When CaYZn10 (Pmmm) is calculated with DFT-r2SCAN, the mean interband ε″ (800–2500 nm) is 28.